Computed values

crystal & symmetry & case & method & remark & result \\
\hline
AlB3N3P & P3m1 & - & r2SCAN+rVV10 & - & m$_{e}$* 0.39 m_e \\
VTiCl$_{6}$ & P-31m & +0.8% axial strain in the [0001] direction & PBE+D3(BJ) & - & magnetic moment per atom 0.25 Bohr magnetons per atom \\
NiPS$_{3}$ (nickel hexathiohypodiphosphate) & C2/m & biaxially strained by +0.5% in the (001) plane & DFT (LDA) & doubtful: the gap is so narrow that the bands may be inverted & m$_{e}$* 1.17 m_e \\
NaCuI2 & R-3m & - & DFT-r2SCAN & - & m$_{e}$* 0.41 m_e \\
AgSc$_{2}$KSe$_{4}$ & P2/m & - & DFT-PBEsol & doubtful & m$_{e}$* 0.60 m_e \\
Pb2ZrSnO6 & Fm-3m & at 2.5 GPa & DFT-PBEsol & - & theoretical smallest direct gap 2.457 eV \\
AgZnF3 & Cmcm & at 16 GPa & GLLB-SC & - & theoretical VBM–CBM gap 3.70 eV \\
GeSnSeTe & R3m & - & WC & - & theoretical VBM–CBM gap 0.31 eV \\
ordered Ge$_{0.5}$Si$_{0.5}$O$_{2}$ & I4$_{1}$md & - & HSE06@PBE & - & theoretical smallest direct gap 4.991 eV \\
B$_{4}$C$_{2}$Ge & R3m & under an applied pressure of 3 GPa & DFT-PBE & doubtful & density of states at the Fermi level 0.202 states/eV per atom \\
GaCuBaP$_{2}$ & I-4m2 & under +1.12% shear between [100] and [001] & DFT-PBE & doubtful & average DOS within approximately ±0.2 eV of the Fermi level 0.097 states/eV per atom \\
Zn$_{2}$MgCd$_{3}$O$_{6}$ & P31m & - & r2SCAN+D3(BJ)-ATM & - & mean atomic volume 13.8 Å³ per atom \\